First-principles data

When a C atom (in C2H6Al; bonded to 3 H and Al; C-Al 1.95 Å) of the adsorbed product of the step AlMe3 → AlMe2* + Me* on bare, unpassivated (110) InAs (surface coverage 0.64 nm⁻²) is calculated with r²SCAN on r²SCAN+rVV10 geometries (remark: the product may have lower forms), the initial-state Bader charge of C (no core hole) is -0.69 e, the net Bader charge of the core-ionized carbon atom, core-hole charge included is -1.36 e and the adsorbate Bader electron gain in the core-hole state (overstates charge transfer) is 0.22.

When an O atom (of a hydroxyl; neighbours Zn at 1.99 Å (which has 4 O), Zn at 2.01 Å (4 O), Zn at 2.03 Å (5 O); H at 0.985 Å; 0.99 Å from the defect) at interstitial H (charge +1; as a hydroxyl; nearest metals Zn at 2.4 Å, Zn at 2.4 Å, Zn at 2.4 Å, Ga at 2.6 Å and Zn at 2.8 Å) in amorphous Ga-Zn oxide (Ga:Zn = 1:2) (1 eV broadening, energy scale calibrated to ZnO's measured peak) is calculated with LAK with a full core hole on r²SCAN geometries (remark: such values missed their lab check; a learned potential made the glass; includes a lasting rearrangement of the glass), the E_onset (O K-edge, σ = 0.25 Mb) is 533.96 eV, the centroid energy of the O K-edge absorption spectrum between 528 and 548 eV is 539.86 eV and the O K-edge NEXAFS peak energy (sole peak) is 536.7 eV.

We ran HSE06 on r²SCAN geometries on a Zn atom (bonded to 4 O; 3.36 Å from the defect) at an O vacancy holding one H (charge +1; as H on metal; the missing O was bonded to 1 In and 3 Zn; nearest metals Zn at 1.9 Å, Zn at 1.9 Å, In at 2.4 Å, Zn at 2.8 Å and In at 3.0 Å) in amorphous ternary oxide containing indium and zinc in a mole ratio of 1 to 2 (remark: such values missed their lab check; a learned potential made the glass; includes a lasting rearrangement of the glass) and found that its zinc-67 quadrupolar coupling C_Q is 9.6 MHz.

We ran r²SCAN+rVV10 on a single fluorine atom on a suspended graphene membrane with one six-membered ring removed and the 6 pore-rim atoms replaced by nitrogen (remark: r2SCAN+rVV10 missed the one such barrier measured) and found that its permeation barrier across the sheet relative to the landing site is 0.84 eV, its energy of the membrane-crossing transition state relative to the separated atom and sheet is -0.73 eV, its energy of the penetration transition state referenced to ½ F2 is 0.11 eV and its transmission transition-state energy referenced to the adsorbed atom on the undefected layer is 0.79 eV.

We ran DFT-PBEsol on a single Au adatom on Mg(0001) (remark: the same calculation in r2SCAN+rVV10 missed its lab check on barriers) and found that its adatom migration barrier for hopping in the most favorable direction is 0.021 eV and its activation barrier for atomic exchange between the adatom and the surface layer is 0.459 eV.

When non-polar orthorhombic (Pbcn) HfO2 with S on 3.12% of the anion sites (Hf32O62S2 supercell, zero stress) is calculated with r²SCAN+rVV10, the Q_Bader(Hf), mean is 2.72 e, the Q_Bader(O), mean is -1.37 e and the Q_Bader(S), mean is -1.19 e.

We ran r²SCAN molecular dynamics on one impact of a neutral 50 eV Ar atom on low-cristobalite SiO2(101) carrying 4.9 non-geminal silanols per nm², with 2.5 HCl per nm² added (incident along the normal, on a line that passes 1.64 Å from O 0.3 Å below the top and 1.97 Å from H at the top, slab at 0 K) (remark: one trajectory, not a mean) and found that its max. Ar depth relative to the highest host atom (positive below, negative above) is 4.48 Å, its projectile–H d_min over the whole run is 2.11 Å, its projectile–O d_min over the whole run is 1.68 Å, its projectile–Si d_min over the whole run is 1.55 Å, its highest single-atom silicon recoil energy in the target is 4.67 eV and its highest single-atom oxygen recoil energy in the target is 6.22 eV.

We ran LAK on r²SCAN geometries on an O atom (neighbours In at 2.03 Å (which has 5 O), In at 2.07 Å (6 O), In at 2.14 Å (6 O); 3.11 Å from the defect) at an O vacancy with one H 4.2 Å away (charge +1; as H on metal; the missing O was bonded to 3 In and 1 Zn; the metals nearest to the vacant site are In at 2.0 Å, In at 2.3 Å, In at 2.5 Å, Zn at 2.6 Å and Zn at 2.6 Å) in amorphous ternary oxide containing indium and zinc in a mole ratio of 1 to 1 (remark: such values missed their lab check; a learned potential made the glass) and found that its ¹⁷O quadrupole coupling constant (C_Q) is 4.88 MHz and its quadrupolar asymmetry is 0.59.

We ran DD-RSH-CAM on interstitial Pt in alpha-As2Te3 (C2/m) (remark: a lower state may be missing; a further charge may be stable; a charge may not be stable; this method missed its lab check) and found that its maximum stable charge state, q_max is 3 e.

When the conversion of adsorbed Ru(cymene)(chd) into adsorbed Ru(cyclo[C(C(CH3)2)CHCHC(CH3)CHCH])(chd) and adsorbed H on Ru(0001) precovered with 5.7 CO per square nanometre (1.59 nm² cell, chd: 1,3-cyclohexadiene, cymene: p-cymene) is calculated with harmonic transition-state theory on r²SCAN+rVV10//rev-vdW-DF2 (remark: the same calculation in rev-vdW-DF2 missed its lab check on clean surfaces' barriers; may be too fast, as any rise to the separated fragments isn't counted), the log10 k_f(200 °C) in s⁻¹ is 8.6, the log10 k_f(300 °C) in s⁻¹ is 9.4 and the log10 k_f(400 °C) in s⁻¹ is 10.0.

We ran ωB97X-D3(BJ) on gaseous MoO(OSi(OSiH3)3)(NH2)Br2 and found that its permanent dipole moment is 3.73 D.

We ran DD-PBE0 on HSE06 geometries on a Si-on-C antisite defect adjacent to substitutional vanadium on the Si site in 4H-SiC (4H polytype, charge +2, spin 1/2, on the hexagonal site of C and the hexagonal site of Si, about Cs symmetry, nucleus: Si with 3 C at 1.77 to 1.92 Å and 1 V at 2.17 Å, 2.17 Å from the atom with the most spin, mean of 3 alike) (remark: the isotropic part lacks core polarization) and found that its isotropic part of the ²⁹Si hyperfine tensor is 34.9 MHz and its ²⁹Si anisotropic HFCC A_aniso (A∥ = A_iso + 2A_aniso) is 3.37 MHz.